Crystal  Space group  Case  Method  Remark  Surface energy [J/m²]  measured
indium nitride InN  -  (11-20)-oriented surface, 5.4 Å slab  GGA-PBE  -  1.30  -
zirconium oxide ZrO2  Pnma, orthorhombic  (010)-oriented surface, 6.8 Å slab  AM05  doubtful: it includes the strain energy of another functional's geometry  1.46  ZrO2 (monoclinic, P21/c): mean surface energy = 3.4 J/m² (surface enthalpy, anhydrous surface, averaged over facets, calorimetry on nanoparticles)
W-Pb compound WPb2  P6_222, hexagonal  (0001)-oriented surface, 10.2 Å slab  PET-OMAD-S (machine-learned potential)  -  0.53  -
(110) AlAsINa surface  Fmmm, orthorhombic  8.8 Å slab  DFT-LDA  doubtful: it includes the strain energy of another functional's geometry  0.36  -
(001) rock salt SbSn surface  -  9.1 Å slab  GGA-PBEsol  -  0.40  -
Sc4InN5  I4/mmm  (110) surface, 4.6 Å film  revPBE  doubtful: it includes the strain energy of another functional's geometry  0.95  -
PbGeSSe  Pmn21  (100) surface, 6.1 Å film  GGA-PBEsol  -  0.44  -
calcium aluminum silicide CaAl2Si2  P-3m1, trigonal  (11-20)-oriented surface, 4.1 Å slab  GGA-PBEsol  -  0.98  -
MnP-type NiSi  Pnma  (001) surface, 11.2 Å film  GGA-PBE  -  1.83  -
Fe-Pd compound FePd  R-3m, rhombohedral  (11-20)-oriented surface, 8.0 Å slab  EAM (force field)  -  1.81  -
(11-20) ClKO3 phase II surface  -  14.3 Å slab  r2SCAN+D3(BJ)  -  0.27  -
MnP-type PtGe  Pnma  (010) surface, 9.2 Å film  r²SCAN  -  1.30  -